Computed values

MoS6Se2SnW2, 2D sheet by DFT (r2SCAN) (remark: doubtful: it includes the strain energy of another functional's geometry) => energy of mixing from WMoS3Se and WSnS3Se as such sheets 121.7 meV/atom